Computed values

Q: What does r²SCAN give for HfTi5N4 [C2/m]?
A: The modulus of rigidity is 125 GPa and the modulus of elasticity in tension is 313 GPa.

Q: What does r²SCAN give for Ni₃Al₂Si₃ [R3m]?
A: The modulus of rigidity is 92 GPa and the modulus of elasticity in tension is 233 GPa.

Q: What does r²SCAN give for Co3Zn2 [P41212]?
A: The modulus of rigidity is 66 GPa and the modulus of elasticity in tension is 174 GPa.

Task: estimate the r2SCAN+U+rVV10 result for Ni6NbMo2SbO17 [R3].
Answer: modulus of rigidity 48 GPa and modulus of elasticity in tension 122 GPa

Q: What does r2SCAN+rVV10 give for Y₂CClF [P3m1]?
A: The modulus of rigidity is 45 GPa and the modulus of elasticity in tension is 113 GPa.

Q: What does r2SCAN+rVV10 give for WO₂F₂ [R3c]?
A: The modulus of rigidity is 19 GPa and the modulus of elasticity in tension is 44 GPa.

Q: What does r2SCAN+D4 give for V2O5 [P42/m]?
A: The modulus of rigidity is 49 GPa and the modulus of elasticity in tension is 122 GPa.

Task: estimate the r²SCAN result for CoOs₃Si₄ [R3].
Answer: modulus of rigidity 84 GPa and modulus of elasticity in tension 226 GPa

Q: What does r2SCAN+rVV10 give for In6As2Se5S [Pmm2]?
A: The modulus of rigidity is 16 GPa and the modulus of elasticity in tension is 40 GPa.

Task: estimate the r2SCAN+rVV10 result for GeS₂ [I-4].
Answer: modulus of rigidity 7 GPa and modulus of elasticity in tension 17 GPa
Experiment gives GeS2 (amorphous) a shear modulus of 8.9 GPa and a Young's modulus of 20 GPa.

Q: What does r²SCAN give for PaVO5 [Pnma]?
A: The modulus of rigidity is 25 GPa and the modulus of elasticity in tension is 59 GPa.

Q: What does r²SCAN give for RaMn4FeGe2Sb [P4/mmm]?
A: The modulus of rigidity is 36 GPa and the modulus of elasticity in tension is 91 GPa.